With r2SCAN+rVV10 with HSE06 band edges, we obtain for a tin dopant on a bismuth site in Bi1 P1 S4 (Ibca) (Wyckoff position 8e at (0, 0.25, 0.11)) a ZPL (e⁻ capture at q = 0) of 1.39 eV, a reorganization energy for electron capture by the q = 0 defect of 0.62 eV, an average phonon energy ⟨ħω⟩ for electron trapping at a defect of charge 0 of 31 meV, a lower bound on the Huang–Rhys factor S for electron capture in charge state 0 of 20.0, a classical energy barrier to non-radiative electron capture by the defect in charge state 0 of 0.24 eV and a PL peak position for radiative electron capture by the 0 charge state of 0.77 eV.
With r2SCAN, we obtain for the O6 Ti2 W1 (0001) surface (P-31m) (top layer half a layer of W, then 3 O) an outward displacement of the outermost W atoms relative to the slab centre of -0.57 Å.
Calculations on a germanium vacancy in Ge1 Li2 S4 Sr1 (I-42m) (at the chemical potential limit most favorable to the defect) with r2SCAN with HSE06 band edges (remark: further charges may be stable) yield a formation energy E_f of the defect with charge +2 for a Fermi level at the top of the valence band of -0.55 eV, a formation energy E_f of the defect with charge +1 for a Fermi level at the top of the valence band of 1.01 eV, a formation energy E_f of the defect with charge 0 for a Fermi level at the top of the valence band of 2.55 eV, a formation energy E_f of the defect with charge -1 for a Fermi level at the top of the valence band of 4.46 eV, a formation energy E_f of the defect with charge -2 for a Fermi level at the top of the valence band of 5.67 eV and a formation energy E_f of the defect with charge -3 for a Fermi level at the top of the valence band of 8.71 eV.
With HSE06, we obtain for a pair made of a titanium dopant on a molybdenum site and an oxygen dopant on a sulfur site in molybdenite (MoS2) (P63/mmc) a binding energy for (O_S-Ti_Mo)^{0} from O_S^{0} + Ti_Mo^{0} (positive means attraction) of 0.43 eV, a binding energy for (O_S-Ti_Mo)^{1-} from O_S^{0} + Ti_Mo^{1-} (positive means attraction) of 0.38 eV and a binding energy for (O_S-Ti_Mo)^{2-} from O_S^{0} + Ti_Mo^{2-} (positive means attraction) of 0.30 eV.
Calculations on the As1 Ge1 Te3 (100) surface (P21/m) (top layer half a layer of Ge, then Te) with r2SCAN+rVV10 yield a surface energy γ̄ (mean of top and bottom surfaces) of 0.35 J/m2 and a directionally averaged mean tensile surface stress f of 0.3 N/m.
Calculations on the Ga1 Ir1 O4 (101) surface (I41md) (top layer Ga, then O and, on the other side, top layer O, then IrO2, O and Ir) with r2SCAN yield a surface energy γ̄ (mean of top and bottom surfaces) of 1.72 J/m2 and a directionally averaged mean tensile surface stress f of -0.8 N/m.
With PBE0, we obtain for a pair made of a strontium dopant on a hafnium site and a lanthanum dopant on a hafnium site in Hf1 O4 Zr1 (Pc) (alloy with ordered site occupancy) (remark: the host may rearrange around La_Hf–Sr_Hf(-1)) a binding energy for (La_Hf-Sr_Hf)^{1-} from La_Hf^{1-} + Sr_Hf^{0} (positive means attraction) of -0.03 eV.
Calculations on a pair made of the lithium interstitial and a gallium dopant on a silicon site in alpha-quartz SiO2 (P3221) with HSE06 (remark: Ga_Si–Li_i can rearrange into a lower defect; shallow levels aren't counted) yield a maximum stable charge of 1 e.
Calculations on the Se3 Zr1 (10-1) surface (P21/m) (top layer Se, then 2 Se, from the bulk band edges) with r2SCAN+rVV10 yield an electron affinity χ of 4.74 eV.
With r2SCAN with HSE06 band edges, we obtain for Al on Zn's site in MgZn3Se4 (I-42m) (site 2b at 0 0 0.5, in the growth that favours it most) a defect formation energy E^f for a mid-gap Fermi level of -0.41 eV.
With r2SCAN+rVV10, we obtain for the NaCl-type CaSe (100) surface (top layer CaSe, then CaSe) a calculated surface bandgap Eg of 2.45 eV.
Calculations on the (0001) surface of La2Pd3AuSn2 (P3m1) (ending in half a plane of Au over La) with r2SCAN yield a WF of 3.14 eV.
With HSE06, we obtain for the (11-1) surface of AgAlTeSe (Cc) (ending in Se over Al, from the bulk band edges) an electron affinity χ of 3.82 eV.
Calculations on the (0001) surface of Nb2Mn3Ni (P63/mmc) (ending in half a plane of Ni over Nb) with r2SCAN yield a surface energy of 2.76 J/m2.
Calculations on the (10-10) surface of BaIrSbO6 (P312) (ending in half a plane of BaO2 over Sb, from the bulk band edges) with r2SCAN yield an electron affinity χ of 4.30 eV.
Calculations on Sb on Nd's site in Ba2NdSbO6 (R-3) with HSE06 (remark: 4f levels left out) yield an E(2+/0) - E_VBM of 2.87 eV, an E_CBM - E(2+/0) of 2.86 eV, an E(0/2-) - E_VBM of 4.36 eV, an E_CBM - E(0/2-) of 1.36 eV, an E(2-/4-) - E_VBM of 4.43 eV and an E_CBM - E(2-/4-) of 1.30 eV.
Calculations on a lithium dopant on a magnesium site in Mg1 S3 Zn2 (Imm2) with r2SCAN with HSE06 band edges (remark: further charges may be stable) yield a luminescence band width at 300 K for capture of an electron by the defect with charge 0 of 0.43 eV.
Calculations on In1 N3 Sc4 (P63/mmc) with r2SCAN yield a mean atomic volume of 14.2 Å^3/atom.
With DD-RSH-CAM, we obtain for a lithium dopant on a strontium site in rock-salt SrSe (Fm-3m) (remark: further charges may be stable) an E(1+/1-) - E_VBM of 0.63 eV and an E_CBM - E(1+/1-) of 3.10 eV.
Calculations on a nitrogen dopant on a tellurium site in alpha-GaGeTe with HSE06 yield an E(0/1-) - E_VBM of 0.03 eV and an E_CBM - E(0/1-) of 0.87 eV.
With r2SCAN, we obtain for the C2 O1 Ti3 (001) surface (C2/m) (top layer half a layer of CO2, then 3 Ti) a surface energy of 2.59 J/m2.
Calculations on the K2Mn(SO4)2·2H2O (100) surface (P-1) (top layer O, then O, O and H, from the bulk band edges) with HSE06 yield an ionization energy of 6.66 eV.
With HSE06, we obtain for a magnesium vacancy in Mg2 S2 Se1 Zn1 (Cmc21) an E(2+/0) - E_VBM of 1.10 eV, an E_CBM - E(2+/0) of 2.71 eV, an E(0/1-) - E_VBM of 1.46 eV, an E_CBM - E(0/1-) of 2.35 eV, an E(1-/2-) - E_VBM of 1.53 eV and an E_CBM - E(1-/2-) of 2.28 eV.
Calculations on the (10-14) surface of YZnSn (P63/mmc) (ending in Zn over Sn) with r2SCAN yield a WF of 4.16 eV.